otherwise bare Si(001)-2×1 surface with a full top layer of Ge atoms, reaction BH3(g) → BH2* + H* (dissociative adsorption) at the two atoms of one dimer (bare Ge and bare Ge), surface supercell of 2.36 nm²
functional: r2SCAN+rVV10
remark: not checked against measurements
adsorption energy before reaction (negative if bound): -1.52 eV
reaction energy (from the separated reactants to the product): -1.50 eV

a-Si3N4 surface bearing 4.3 NH2 groups and 4.3 NH groups per nm², reaction N-H* + HfCp2Cl2 → N-Hf(C5H5)2Cl* + HCl (HfCp2Cl2 = dichlorobis(cyclopentadienyl)hafnium) at a full inhibitor layer of acetylacetone (enol) (bound by Hacac + NH2* → C5H7O2* + NH3; 3.4 per nm²), less one molecule per cell,, supercell area of 1.16 nm²
functional: ωB97M-V//r2SCAN+rVV10
remark: not checked against measurements; its edge-sharing tetrahedra may be unusually reactive; one patch of a glass that a learned potential made; the slab has a lower form
reaction energy (from the separated reactants to the separated products): 1.93 eV

In-Ga-Zn oxide (amorphous, 2:1:1 metal atomic ratio), In atom (bonded to 5 O; to 6 O without the defect; 3.25 Å from the defect) at interstitial H (charge -1; as H on metal; nearest metals In at 1.7 Å, In at 2.1 Å, Zn at 2.5 Å, In at 3.2 Å and In at 3.4 Å)
functional: r2SCAN
remark: such values missed their lab check, which had only other elements; a learned potential made the glass; usually not the lowest form at this charge; includes a lasting rearrangement of the glass
quadrupole coupling C_Q of ¹¹⁵In: -110 MHz
field-gradient asymmetry η: 0.87

AlHCl2 adsorbed on the Co(0001) surface
functional: detailed balance with unit sticking on optB88-vdW//rev-vdW-DF2
remark: the same calculation in rev-vdW-DF2 missed its lab check on binding energies; a bond is so stretched that an adsorbate may be little more than its pieces; some starts fell apart, so it may be short-lived
log10 of the desorption rate constant in s⁻¹ (200 °C): -1.4
log10 of the desorption rate constant in s⁻¹ (300 °C): 1.6
log10 of the desorption rate constant in s⁻¹ (400 °C): 3.7

missing O atom with F added, near the boundary of amorphous SiO2 on amorphous InGaZnO4 (model 2), 6.6 Å deep in a-InGaZnO4, measured from interface 1
functional: r2SCAN
remark: one site in one model; a nearby site is lower; a lower state of another sort isn't counted; a lower structure may be missing; not checked against measurements
passivation reaction energy (negative if exothermic) exchanging atoms with F2 molecules (Fermi level at mid-gap of amorphous InGaZnO4): -4.74 eV
passivation reaction energy (negative if exothermic) from HF, releasing 1/2 H2 (Fermi level at mid-gap of amorphous InGaZnO4): -1.92 eV

perovskite SrTiO3 with 1 Zr for Ti in 4 formula units, (001) film clamped to the lattice of LaNiO3, space group P4, pseudocubic axes a ≤ b, single domain at 0 K and fixed strain
functional: r2SCAN+rVV10 with PBEsol's Born charges and ε∞
remark: this method missed its lab check; for one orientation of the dopants; the cell is polar, so this may be a frozen ferroelectric's response; omits the quantum motion that keeps real SrTiO3 non-polar
mean static permittivity: 49.3
static permittivity normal to the film: 41.4
static permittivity along a: 53.3
static permittivity along b: 53.3
static permittivity along c: 41.4

MoOCl2 adsorbed on the O-precovered (12.1 nm⁻²), Si-terminated (112) surface of tetragonal MoSi2, A = 1.24 nm²
functional: r2SCAN+rVV10//rev-vdW-DF2
remark: the same calculation in rev-vdW-DF2 missed its lab check on clean surfaces; the surface itself rearranges; the layer rearranges into a higher form than its reference, and a lower one may exist; an adsorbed state may be short-lived; the layer has a lower arrangement that the search missed; may include a further rebuilding of the surface
adsorption energy (negative if bound): -1.66 eV
change in adsorption energy from the clean surface (positive if weaker): 2.66 eV

Pca21 Al:HfO2 (12.5% Al on the cation sublattice, 3.12% compensating V_O on the O sublattice, dopants filling adjacent (001) cation planes in sequence), stress-free Hf28Al4O62 cell, monodomain, 1 = long axis, 3 = polarization direction with fluorite as the nonpolar reference
functional: HSE06
remark: not checked against measurements
elastic constant C44: 72 GPa
elastic constant C55: 17 GPa
elastic constant C66: 94 GPa

bare W(110), reaction MoF6 → MoF5* + F* at a full inhibitor layer of butanethiol (bound by BuSH → C4H9* + S* + ½ H2; 2.7 per nm²), less one molecule per cell,, 1.48 nm² cell, gas at 10 Pa
functional: transition-state theory on optB88-vdW//r2SCAN+rVV10
remark: not checked against measurements; from a constrained structure, not a true saddle; with estimated vibrations
log10 of the net rate per site in s⁻¹, ignoring competing reactions (250 °C): 4.2
log10 of the net rate per site in s⁻¹, ignoring competing reactions (400 °C): 4.1
log10 of the net rate per site in s⁻¹, ignoring competing reactions (550 °C): 4.0

Si in place of one N atom 4.8 Å below the N-terminated ε-TaN(10-11) surface
functional: r2SCAN+rVV10 on rescaled rev-vdW-DF2 geometries
remark: the same calculation in rev-vdW-DF2 missed its lab check on pure metals
substitution energy (Si taken from solid Si, N returned to gaseous NH3 minus 3/2 H2): 5.92 eV

gaseous MoO(OH)2, name: dihydroxooxomolybdenum
functional: B2GP-PLYP-D3(BJ)//ωB97X-D3(BJ)
remark: not checked against measurements; a ground state's spin is unsure
vertical ionization energy: 8.34 eV
adiabatic ionization energy: 7.76 eV
vertical electron affinity: 0.98 eV
adiabatic electron affinity: 1.26 eV

YAG (Y3Al5O12), N replacing O
functional: r2SCAN with HSE06 band edges
remark: such peaks were too low in GaN; this method missed its lab check on levels
emission peak if radiative (electron capture at charge 0): 2.15 eV